{"compound": "ScKO₂", "space_group": "R3̄m", "system": "window: 100 140", "method": "r²SCAN", "strongest IR peak position (100–140 cm⁻¹) [cm⁻¹]": 128, "IIR of the most intense line in the range 100–140 cm⁻¹ [km/mol per formula unit]": 2, "ΣI_IR/V (100–140 cm⁻¹) [km/mol per Å³]": 0.03, "IR intensity ratio I_max(100–140 cm⁻¹)/I_total(full spectrum) [%]": 0.0, "ω_max(Γ) without LO-TO splitting [cm⁻¹]": 534}